Simulation summary

The Be_Al defect in B3 AlAs (q = -1, without phonon-carrier scattering) was studied in PBEsol (partly with r²SCAN force constants) + T-matrix and Boltzmann transport (remark: the same calculation in r2SCAN missed its lab check on dopants that give free carriers; the defect's scattering is probably a little low), where its lattice thermal conductivity at 300 K (1e17 defects/cm³) equals 70.5 W/(m K), its lattice thermal conductivity at 300 K (1e18 defects/cm³) equals 70.3 W/(m K), its lattice thermal conductivity at 300 K (1e19 defects/cm³) equals 68.5 W/(m K), its lattice thermal conductivity at 300 K (1e20 defects/cm³) equals 57.0 W/(m K) and its lattice thermal conductivity at 300 K (1e21 defects/cm³) equals 31.6 W/(m K).
Within PBEsol (partly with r²SCAN force constants) + T-matrix and Boltzmann transport, the Si_Ga defect in β-Ga2O3 in C2/m, no. 12 (tetrahedrally coordinated Ga site, q = +1, without scattering by free carriers, orientation-averaged) (remark: the same calculation in r2SCAN missed its lab check on dopants that give free carriers; the defect's scattering is probably a little low) is found to have a lattice thermal conductivity at 300 K (1e17 defects/cm³) of 17.0 W/(m K), a lattice thermal conductivity at 300 K (1e18 defects/cm³) of 16.9 W/(m K), a lattice thermal conductivity at 300 K (1e19 defects/cm³) of 16.8 W/(m K), a lattice thermal conductivity at 300 K (1e20 defects/cm³) of 15.3 W/(m K) and a lattice thermal conductivity at 300 K (1e21 defects/cm³) of 10.1 W/(m K).
The Sn_P defect in zinc-blende AlP (N_defect = 1e20 cm^-3, charge state -1, free-carrier scattering omitted) was studied in r²SCAN + T-matrix and Boltzmann transport (remark: this method missed its lab check on dopants that give free carriers; the defect's scattering is probably a little low), where its lattice thermal conductivity at 300 K (free paths limited by boundaries to 20 nm) equals 10.5 W/(m K), its lattice thermal conductivity at 300 K (free paths limited by boundaries to 100 nm) equals 19.8 W/(m K) and its lattice thermal conductivity at 300 K (free paths limited by boundaries to 1000 nm) equals 30.2 W/(m K).
Within r²SCAN + T-matrix and Boltzmann transport, the O_P defect in cubic GaP (N_defect = 1e20 cm^-3, charge state +1, free-carrier scattering omitted) (remark: this method missed its lab check on dopants that give free carriers; the defect's scattering is probably a little low) is found to have a lattice thermal conductivity at 300 K (with only the defect's force-constant change) of 33.6 W/(m K).
The Ru_Si defect in 4H-SiC (4H structure, uncharged defect at the h site of the Si sublattice, mean over all directions) was studied in PBEsol (partly with r²SCAN force constants) + T-matrix and Boltzmann transport (remark: the same calculation in r2SCAN missed its lab check; from a small supercell, whose images affect the defect strongly), where its lattice thermal conductivity at 300 K (1e17 defects/cm³) equals 419 W/(m K), its lattice thermal conductivity at 300 K (1e18 defects/cm³) equals 386 W/(m K), its lattice thermal conductivity at 300 K (1e19 defects/cm³) equals 300 W/(m K) and its lattice thermal conductivity at 300 K (1e20 defects/cm³) equals 163 W/(m K).
Sn on Si's site in beta-Si3N4 in P63/m (charge -2, Sn relaxed off the site, like an interstitial beside a vacancy, no free-carrier scattering, averaged over directions) was studied in PBEsol (partly with r²SCAN force constants) + T-matrix and Boltzmann transport (remark: the same calculation in r2SCAN missed its lab check on dopants that give free carriers; the defect's scattering is probably a little low; this method makes the pure crystal's conductivity far too high), where its lattice thermal conductivity at 300 K (1e17 defects/cm³) equals 162 W/(m K), its lattice thermal conductivity at 300 K (1e18 defects/cm³) equals 156 W/(m K), its lattice thermal conductivity at 300 K (1e19 defects/cm³) equals 123 W/(m K) and its lattice thermal conductivity at 300 K (1e20 defects/cm³) equals 53.3 W/(m K).
Within r²SCAN + T-matrix and Boltzmann transport, Mo on Al's site in wurtzite AlN in P63mc (charge +1, 2 unpaired electrons, no free-carrier scattering, averaged over directions) (remark: this method missed its lab check on dopants that give free carriers; the defect's scattering is probably a little low; leaves out scattering by the defect's spin or reorientation) is found to have a lattice thermal conductivity at 300 K (1e17 defects/cm³) of 343 W/(m K), a lattice thermal conductivity at 300 K (1e18 defects/cm³) of 329 W/(m K), a lattice thermal conductivity at 300 K (1e19 defects/cm³) of 263 W/(m K), a lattice thermal conductivity at 300 K (1e20 defects/cm³) of 134 W/(m K) and a lattice thermal conductivity at 300 K (1e21 defects/cm³) of 41.5 W/(m K).
The I_Si defect in Si-I (N_defect = 1e20 cm^-3, charge state +1, free-carrier scattering omitted) was studied in HSE06 (partly with r²SCAN force constants) + T-matrix and Boltzmann transport (remark: the same calculation in r2SCAN missed its lab check on dopants that give free carriers; rough, as its electronic state depends on the k-points), where its lattice thermal conductivity at 300 K (with only the defect's mass change) equals 77.1 W/(m K) and its lattice thermal conductivity at 300 K (with only the defect's force-constant change) equals 75.1 W/(m K).
Within r²SCAN + T-matrix and Boltzmann transport, Zr on Ge's site in zinc-blende GeSi in F-43m (ordered model, neutral, Zr relaxed off the site, 1e20 defects/cm³) (remark: this method missed its lab check; the real, disordered material conducts heat much less well) is found to have a lattice thermal conductivity at 300 K (free paths limited by boundaries to 20 nm) of 7.17 W/(m K), a lattice thermal conductivity at 300 K (free paths limited by boundaries to 100 nm) of 13.7 W/(m K) and a lattice thermal conductivity at 300 K (free paths limited by boundaries to 1000 nm) of 23.8 W/(m K).
Within r²SCAN + T-matrix and Boltzmann transport, the Si_Be defect in alpha-BeO (charge state +2, free-carrier scattering neglected, defect concentration 1 × 10²⁰ cm⁻³, directionally averaged) (remark: this method missed its lab check on dopants that give free carriers) is found to have a lattice thermal conductivity at 300 K (with only the defect's mass change) of 229 W/(m K).
The Co_Ga defect in ZB GaAs (charge state -1, 3 unpaired electrons, free-carrier scattering neglected, defect concentration 1 × 10²⁰ cm⁻³) was studied in r²SCAN + T-matrix and Boltzmann transport (remark: this method missed its lab check on dopants that give free carriers; the defect's scattering is probably a little low; leaves out scattering by the defect's spin or reorientation; the change in the bonds probably reaches beyond the atoms calculated), where its lattice thermal conductivity at 300 K (with only the defect's force-constant change) equals 38.5 W/(m K).
Within r²SCAN + T-matrix and Boltzmann transport, the Rh_Mg defect in B1 MgO (N_defect = 1e20 cm^-3, charge state +1, free-carrier scattering omitted) (remark: this method missed its lab check on dopants that give free carriers; the defect's scattering is probably a little low) is found to have a lattice thermal conductivity at 300 K (free paths limited by boundaries to 20 nm) of 17.0 W/(m K), a lattice thermal conductivity at 300 K (free paths limited by boundaries to 100 nm) of 26.0 W/(m K) and a lattice thermal conductivity at 300 K (free paths limited by boundaries to 1000 nm) of 34.1 W/(m K).
V on Al's site in α-Al2O3 in R-3c (charge -1, 3 unpaired electrons, no free-carrier scattering, averaged over directions) was studied in HSE06 (partly with r²SCAN force constants) + T-matrix and Boltzmann transport (remark: the same calculation in r2SCAN missed its lab check on dopants that give free carriers; the defect's scattering is probably a little low; leaves out scattering by the defect's spin or reorientation), where its lattice thermal conductivity at 300 K (1e17 defects/cm³) equals 37.3 W/(m K), its lattice thermal conductivity at 300 K (1e18 defects/cm³) equals 37.3 W/(m K), its lattice thermal conductivity at 300 K (1e19 defects/cm³) equals 36.8 W/(m K), its lattice thermal conductivity at 300 K (1e20 defects/cm³) equals 33.2 W/(m K) and its lattice thermal conductivity at 300 K (1e21 defects/cm³) equals 21.8 W/(m K).
Te on C's site in C in Fd-3m (charge -1, 1 unpaired electron, Te relaxed off the site, no free-carrier scattering) was studied in HSE06 (partly with r²SCAN force constants) + T-matrix and Boltzmann transport (remark: the same calculation in r2SCAN missed its lab check on dopants that give free carriers; leaves out scattering by the defect's spin or reorientation; rough, as it's largely extrapolated to long waves; from a small supercell, whose images affect the defect strongly), where its lattice thermal conductivity at 300 K (1e21 defects/cm³) equals 98.1 W/(m K).
Co on Ga's site in wurtzite GaN in P63mc (charge -1, 3 unpaired electrons, no free-carrier scattering, 1e20 defects/cm³, averaged over directions) was studied in HSE06 (partly with r²SCAN force constants) + T-matrix and Boltzmann transport (remark: the same calculation in r2SCAN missed its lab check on dopants that give free carriers; the defect's scattering is probably a little low; leaves out scattering by the defect's spin or reorientation), where its lattice thermal conductivity at 300 K (with only the defect's force-constant change) equals 184 W/(m K).
Within HSE06 (partly with r²SCAN force constants) + T-matrix and Boltzmann transport, interstitial P in cubic BAs in F-43m (charge -1, no free-carrier scattering, 1e20 defects/cm³) (remark: the same calculation in r2SCAN missed its lab check on dopants that give free carriers; from a small supercell, whose images affect the defect strongly) is found to have a lattice thermal conductivity at 300 K (free paths limited by boundaries to 20 nm) of 17.0 W/(m K), a lattice thermal conductivity at 300 K (free paths limited by boundaries to 100 nm) of 39.3 W/(m K) and a lattice thermal conductivity at 300 K (free paths limited by boundaries to 1000 nm) of 71.4 W/(m K).
Within r²SCAN + T-matrix and Boltzmann transport, the Au_Sn defect in rutile SnO2 in P4_2/mnm, no. 136 (charge state +1, free-carrier scattering neglected, defect concentration 1 × 10²⁰ cm⁻³, directionally averaged) (remark: this method missed its lab check on dopants that give free carriers) is found to have a lattice thermal conductivity at 300 K (with only the defect's mass change) of 40.6 W/(m K).
Within PBEsol (partly with r²SCAN force constants) + T-matrix and Boltzmann transport, Au on In's site in zinc-blende InP in F-43m (charge -2, no free-carrier scattering) (remark: the same calculation in r2SCAN missed its lab check on dopants that give free carriers; the defect's scattering is probably a little low) is found to have a lattice thermal conductivity at 300 K (1e17 defects/cm³) of 50.6 W/(m K), a lattice thermal conductivity at 300 K (1e18 defects/cm³) of 46.9 W/(m K), a lattice thermal conductivity at 300 K (1e19 defects/cm³) of 35.5 W/(m K), a lattice thermal conductivity at 300 K (1e20 defects/cm³) of 19.3 W/(m K) and a lattice thermal conductivity at 300 K (1e21 defects/cm³) of 8.51 W/(m K).
Within PBEsol (partly with r²SCAN force constants) + T-matrix and Boltzmann transport, the Zn_In defect in cubic InAs in F-43m, no. 216 (N_defect = 1e20 cm^-3, charge state -1, free-carrier scattering omitted) (remark: the same calculation in r2SCAN missed its lab check on dopants that give free carriers; the change in the bonds probably reaches beyond the atoms calculated; the host's gap nearly or wholly closes in this functional) is found to have a lattice thermal conductivity at 300 K (with only the defect's mass change) of 18.7 W/(m K).
Within HSE06 (partly with r²SCAN force constants) + T-matrix and Boltzmann transport, a vacancy on O's site in ZnInGaO4 in R3m (ordered model, (1 Ga + 3 Zn)-coordinated O site, charge +2, no free-carrier scattering, averaged over directions) (remark: the same calculation in r2SCAN missed its lab check on dopants that give free carriers; the defect's scattering is probably a little low; the real, disordered material conducts heat much less well; a lower structure may have been missed; this charge state may not be the stable one) is found to have a lattice thermal conductivity at 300 K (1e17 defects/cm³) of 25.4 W/(m K), a lattice thermal conductivity at 300 K (1e18 defects/cm³) of 25.2 W/(m K), a lattice thermal conductivity at 300 K (1e19 defects/cm³) of 24.0 W/(m K), a lattice thermal conductivity at 300 K (1e20 defects/cm³) of 18.5 W/(m K) and a lattice thermal conductivity at 300 K (1e21 defects/cm³) of 9.88 W/(m K).
The Y_In defect in bixbyite In2O3 in Ia-3, no. 206 (1 × 10²⁰ cm⁻³ neutral defects on C2 indium sites) was studied in HSE06 (partly with r²SCAN force constants) + T-matrix and Boltzmann transport (remark: the same calculation in r2SCAN missed its lab check), where its lattice thermal conductivity at 300 K (free paths limited by boundaries to 20 nm) equals 3.77 W/(m K), its lattice thermal conductivity at 300 K (free paths limited by boundaries to 100 nm) equals 6.21 W/(m K) and its lattice thermal conductivity at 300 K (free paths limited by boundaries to 1000 nm) equals 10.2 W/(m K).